Calculated properties

The reaction O-H* + MoCl5 → O-MoCl4* + HCl at a full inhibitor layer of ethanol (bound by EtOH + OH* → C2H5O* + H2O; 5.9 per nm²) on amorphous HfO2 surface bearing 6.7 OH groups per nm² (cell footprint 1.19 nm²) was studied in optB88-vdW//r2SCAN+rVV10 (remark: not checked against measurements; one patch of a glass that a learned potential made), where its ΔE_rxn (separated reactants → separated products) equals -0.46 eV. Interstitial S in CoAl [Pm-3m] (most stable site, S next to 4 Co and 2 Al, S taken from H2S with release of H2) was studied in PBEsol on rescaled r2SCAN geometries (remark: not checked against measurements; run without spin, though r2SCAN would give the crystal moments; the small cell strains the interstitial, raising its energy), where its solution energy without ZPE correction equals 5.29 eV and its energy of solution corrected for zero-point vibrations using r2SCAN frequencies equals 5.23 eV. A Zn atom (bonded to 5 O; 3.85 Å from the defect) at interstitial H (charge -1; as a hydroxyl; nearest metals Zn at 2.2 Å, Zn at 2.4 Å, Zn at 2.4 Å, In at 2.6 Å and Zn at 2.7 Å) in amorphous In-Zn-O with In:Zn = 1:3 was studied in LAK on r2SCAN geometries (remark: such values missed their lab check; a learned potential made the glass; it may ionize in a larger cell; metals trap two of the electrons, and in HSE06 such forms are almost never as stable as charge +1; includes a lasting rearrangement of the glass), where its ⁶⁷Zn quadrupole coupling C_Q (eQV_zz/h) equals -12.8 MHz. Within r2SCAN+rVV10, the reaction SiCl2(g) → SiCl2* (addition to dangling bonds; the Si atom bridges the two sites) at an atom of a step's edge and a top atom bonded to it (bare C and bare Si) on otherwise H-passivated 4H-SiC(0001) surface with bilayer-high steps (cell cross-section 2.62 nm² parallel to the surface) (remark: not checked against measurements) is found to have an energy of reaction, from isolated reactants to product of -2.33 eV. The reaction Si-O + HF → Si-F + H-O of one molecule with one Si-O bond in organosilicate glass (SiCOH) with CH3/Si = 1 (Si22C22O33H66 model) (a single 1.63 Å bond, picked for its low TS energy, between the attacked Si (bound to 3 O, 1 C) and the leaving O (bound to 2 Si, bond angle 132°)) was studied in transition-state theory on r2SCAN+rVV10 (remark: not checked against measurements; the glass is a bond-switching model; the highest of 2 saddles; a higher saddle may lie on the way; no tunnelling or back reaction), where its log10 prefactor (s⁻¹, incl. ZPE term, 900 °C) equals 12.0. Within RPBE, the titanium vacancy on the Si/Ti-terminated (10-10) face of Ti5Si3 in the Mn5Si3 structure (ideal bulk truncation, energetically most favorable termination) (remark: the same calculation in r2SCAN missed its lab check on pure metals' adatoms; uses lower magnetic states in which it wasn't relaxed) is found to have an Em (∥ [001]) of 0.72 eV and an activation energy for diffusion along [001] (formation + migration), stoichiometric crystal at 300 °C of 2.15 eV. (Zn, Hf)-codoped w-AlN with Zn on 12.5% and Hf on 12.5% of cation sites (cell and ions relaxed to zero stress, single Al36Zn6Hf6N48 SQS cell) was studied in r2SCAN+rVV10, where its N effective coordination number equals 3.8 and its mean interatomic distance from N to its bonded neighbors equals 1.922 Å. HF adsorbed on hydroxylated α-Al2O3(0001), with 5.1 terminal OH and 5.1 bridging OH per nm² (coverage 0.73 per nm², intact) was studied in ωB97M-V//r2SCAN+rVV10 (remark: not checked against measurements; at best metastable, as a reacted form is lower in r2SCAN+rVV10), where its E_slab+ads − E_slab − E_ads,free equals -0.80 eV. Within PBE0-D3(BJ)//ωB97X-D3(BJ), dissociative attachment of an electron to an isolated Os(OH) molecule yielding OH⁻ and atomic Os (remark: not checked against measurements; includes a large, rough spin-orbit shift) is found to have a thermochemical onset at 0 K of 2.14 eV. O at a Σ = 13 (31-40)[0001] symmetric tilt GB in hexagonal close-packed Ru (areal solute density 1/0.83 nm⁻²) was studied in RPBE (remark: only its sign in r2SCAN was checked against measurements; the host has moments that may be an artifact), where its Rice-Wang change in cleavage work per impurity atom (negative when embrittling), impurity left in place on cleavage equals -2.39 eV. Within r2SCAN, an O atom (bonded to 4 In; 3.76 Å from the defect) at an O vacancy (charge +2; the missing O was bonded to 1 In, 1 Ga and 1 Zn; nearest metals In at 2.3 Å, Zn at 2.4 Å, Ga at 2.7 Å, Zn at 2.9 Å and Zn at 3.5 Å) in amorphous InGaZnO4 of low density (4.75 g/cm³) (remark: not checked against measurements; a learned potential made the glass; includes a lasting rearrangement of the glass; without the cell's charged background, about 0.2 eV higher per unit of positive charge; with the core hole its sign may differ) is found to have an O 1s binding energy shift without final-state effects, relative to the O average in the defect-free film of 0.34 eV and a ΔEB(O 1s, initial state) with respect to the same site in the defect-free cell of 0.15 eV. A (100) slab of ruthenium aluminide (RuAl) [Pm-3m] (slab thickness 17.9 Å, surface cell 1×1, ions relaxed, plane spacing d = 1.49 Å at the cut, as-cut terminations Ru and Al) was studied in r2SCAN (remark: r2SCAN probably overstates the clean faces' magnetism), where its work function φ (on the side cut with Ru outermost) equals 4.20 eV and its work function φ (on the side cut with Al outermost) equals 3.19 eV. NaCl-type GaN with Sc substituting 12.5% of the cations (cell and ions relaxed to zero stress, single Ga42Sc6N48 SQS cell) was studied in r2SCAN+rVV10, where its average volume per cation equals 19.19 Å3. Within transition-state theory on rev-vdW-DF2//r2SCAN+rVV10, bis(tert-butylimido)bis(dimethylamido)molybdenum adsorbed on a full inhibitor layer of (dimethylamino)trimethylsilane (bound by SiMe3(NMe2) + H* → SiC3H9* + C2H7N; 2.8 per nm²) on amorphous SiO2 surface bearing 4.1 OH groups per nm² (lateral cell area 1.45 nm², under 10 Pa of gas) (remark: not checked against measurements; one patch of a glass that a learned potential made; the slab has a lower form; with estimated vibrations) is found to have a log10 θeq of the intact molecule at 250 °C, neglecting reactions of -11.5. Within HISS, an H-occupied O vacancy in amorphous In-Zn oxide with In:Zn = 1:1 (remark: a learned potential made the glass; not checked against measurements; leaves out levels buried in the valence band; some of its traps are shallow in r2SCAN, and may ionise in a larger cell) is found to have a SD over sites of the filled KS defect level, q = -1 of 0.29 eV. Al(N(CH3)2) adsorbed on Al-terminated θ-CuAl2(001) precovered with 13.7 O per nm² (1.46 nm² of surface per periodic cell) was studied in RPBE//rev-vdW-DF2 (remark: the same calculation in rev-vdW-DF2 missed its lab check on clean surfaces; the surface itself rearranges; the layer rearranges into a lower form than its reference; may include a further rebuilding of the surface), where its ΔE_form (ref. Al(s), CH4(g), NH3(g), H2(g)) equals 1.27 eV and its adsorption energy difference from the bare surface (positive if weaker) equals -0.70 eV. Within ωB97M-V//ωB97X-D3(BJ), the gas-phase dissociative electron attachment e⁻ + AlMeBr → AlMe + Br⁻ (remark: not checked against measurements) is found to have a thermochemical onset at 0 K of -0.48 eV. Within PBE0-D3(BJ)//ωB97X-D3(BJ), the gas-phase dissociative electron attachment e⁻ + GeHMeCl → GeHCl + CH3⁻ (remark: not checked against measurements) is found to have a thermochemical onset at 0 K of 1.90 eV. The reaction F* + BF2* → BF3 (ligand's removal by a reducing agent's fragment; following BF3 → BF2* + F*; the grafted B is bonded to two Mo of the surface) on adsorbate-free Mo(110) (cell cross-section 1.12 nm² parallel to the surface) was studied in r2SCAN+rVV10 (remark: not checked against measurements), where its activation energy Ea equals 0.35 eV and its barrier for the back reaction of the adsorbed products equals 0.39 eV. The reaction Mo(C6H6)2 → C12H11Mo* + H* (by C-H scission) at a full inhibitor layer of aniline (bound by aniline → C6H6N* + ½ H2; 2.0 per nm²), less one molecule per cell, on bare tungsten(110) (lateral cell area 1.48 nm², under 10 Pa of gas) was studied in transition-state theory on optB88-vdW//r2SCAN+rVV10 (remark: not checked against measurements; a structure isn't fully relaxed; an unconfirmed saddle; with estimated vibrations), where its log10(r_net / s⁻¹) per site at 150 °C, competing reactions neglected equals 4.2, its log10(r_net / s⁻¹) per site at 250 °C, competing reactions neglected equals 4.2 and its log10(r_net / s⁻¹) per site at 350 °C, competing reactions neglected equals 4.1. Within PBEsol ΔSCF on r2SCAN geometries, the S_O–F_O complex in zinc oxide (ZnO) (charge +1, atom: S with 4 Zn at 2.22 to 2.25 Å, part of the defect) (remark: such values missed their lab check, which had only other elements) is found to have a S 2p XPS chemical shift vs. S on the O site (q = 0) of 0.48 eV. Hf0.5Zr0.5O2:Ce (Pca2₁, Ce on 6.25% of cation sites) ((111)-oriented film at 0% epitaxial strain, biaxial, one Hf15Zr15Ce2O64 special quasirandom structure, uniform switching in which polar layers become spacers and vice versa) was studied in HSE06 on r2SCAN+rVV10 geometries, where its computed bandgap energy (at the transition state) equals 4.17 eV. Within rev-vdW-DF2, AbA-BcB-CbC-AcA-stacked 4-layer MoSe2 (stacking order: bottom → top, anions: uppercase) (remark: not checked against measurements) is found to have a vertical distance between the adjacent surface atomic planes of layers 1 and 2, counted from the bottom of 3.154 Å, a vertical distance between the adjacent surface atomic planes of layers 2 and 3, counted from the bottom of 3.163 Å and a vertical distance between the adjacent surface atomic planes of layers 3 and 4, counted from the bottom of 3.154 Å. gaseous AlHI⁻ (singlet, anion of: hydridoiodoaluminium) was studied in ωB97X-D3(BJ), where its Al Hirshfeld charge equals -0.25 e, its H Hirshfeld charge equals -0.27 e and its I Hirshfeld charge equals -0.49 e.